Computed values

YRuF6 (space group C2/m)
functional: r2SCAN
number of electrons in occupied 4d states per Y atom: 0.9
occupied Y 4d band centre relative to the VBM: -5.93 eV
number of electrons in occupied 4d states per Ru atom: 6.0
occupied Ru 4d band centre relative to the VBM: -2.25 eV
number of electrons in occupied 2p states per F atom: 5.6
occupied F 2p band centre relative to the VBM: -5.41 eV

Zr3Ni3PdAs4 (space group Pm)
functional: r2SCAN
number of electrons in occupied 4s states per As atom: 1.5
occupied As 4s band centre relative to EF: -12.17 eV
number of electrons in occupied 4p states per As atom: 3.8
occupied As 4p band centre relative to EF: -4.31 eV

ZnMg6CaO8 (space group No. 123)
functional: r2SCAN
number of electrons in occupied 3d states per Zn atom: 10
occupied Zn 3d band centre relative to the VBM: -5.05 eV
number of electrons in occupied 2p states per O atom: 5.5
occupied O 2p band centre relative to the VBM: -2.49 eV

Ti3C2N (space group No. 71)
functional: r2SCAN
number of electrons in occupied 3d states per Ti atom: 2.6
occupied Ti 3d band centre relative to EF: -3.79 eV
number of electrons in occupied 2p states per C atom: 3.4
occupied C 2p band centre relative to EF: -3.62 eV
number of electrons in occupied 2p states per N atom: 4.2
occupied N 2p band centre relative to EF: -4.94 eV